Computed values

TASK predicts that InNaNbTe$_4$Tl (space group I222, orthorhombic) (remark: doubtful) has an electron effective mass m* of 0.91 m0. mTASK gives AgCN (space group P6mm, hexagonal) an electron effective mass m* of 0.48 m0.